DFT results

Formula; Symmetry; Case; Method; Minimum Ir–N interatomic distance in charge state +2 [Å]; Ir dopant offset from the lattice site at q = +2 [Å]; Minimum Ir–N interatomic distance in charge state +1 [Å]; Ir dopant offset from the lattice site at q = +1 [Å]; Minimum Ir–N interatomic distance in charge state 0 [Å]; Ir dopant offset from the lattice site at q = 0 [Å]
silicon carbodiimide nitride (Si₂CN₄); #41; Ir on the C site; DFT (r2SCAN); 1.71; 1.09; 1.72; 0.87; 1.73; 1.17